First-principles data

[HSE06] LaO(NO3) (Pcca): ε_inf = 3.28, refractive index n = 1.81, optical anisotropy Δn = 0.044, below-bandgap Fresnel reflectance = 0.083, optical polarizability = 7.88 Å³ per formula unit
[r2SCAN] SmOF (Pnma): ε_inf = 3.56, phonon contribution to the static permittivity = 12.1, refractive index n = 1.89, optical anisotropy Δn = 0.007, below-bandgap Fresnel reflectance = 0.095, optical polarizability = 4.36 Å³ per formula unit [experiment: SmOF (phase not stated): refractive index 1.82 (at 589 nm)]
[HSE06] Co2Rb2O3 (Pnma): ε_inf = 3.25, refractive index n = 1.80, optical anisotropy Δn = 0.263, below-bandgap Fresnel reflectance = 0.082, optical polarizability = 14.6 Å³ per formula unit
[HSE06] SnB4S7 (Pmn21): ε_inf = 6.74, refractive index n = 2.60, optical anisotropy Δn = 0.163, below-bandgap Fresnel reflectance = 0.197, optical polarizability = 30.7 Å³ per formula unit
[HSE06] U3O10H2 (P-1): ε_inf = 3.57, refractive index n = 1.89, optical anisotropy Δn = 0.138, below-bandgap Fresnel reflectance = 0.095, optical polarizability = 23.8 Å³ per formula unit
[HSE06] Ag2CdSiSeS3 (Cm): ε_inf = 5.71, refractive index n = 2.39, optical anisotropy Δn = 0.055, below-bandgap Fresnel reflectance = 0.168, optical polarizability = 26.9 Å³ per formula unit
[HSE06] AlGaMgS4 (Imma): ε_inf = 5.79, refractive index n = 2.41, optical anisotropy Δn = 0.033, below-bandgap Fresnel reflectance = 0.170, optical polarizability = 19.3 Å³ per formula unit
[r2SCAN] delta-AlO3H3: ε_inf = 2.70, phonon contribution to the static permittivity = 3.78, refractive index n = 1.64, optical anisotropy Δn = 0.023, below-bandgap Fresnel reflectance = 0.059, optical polarizability = 4.05 Å³ per formula unit [experiment: AlO3H3 (bayerite, P21/c): refractive index 1.583 (at 589 nm, average index); AlO3H3 (gibbsite, P21/c): size of the birefringence 0.02 (at 589 nm)]